Computed values

Q: What does RPA@r2SCAN give for half-Heusler ScAuSn (F-43m)?
A: The formation energy is -0.79 eV/atom.